Formula; Symmetry; Functional; Activation energy for electron hopping [eV]
orthorhombic Na₂MoO₄ (sodium molybdate); Fddd; DFT-r2SCAN; 0.52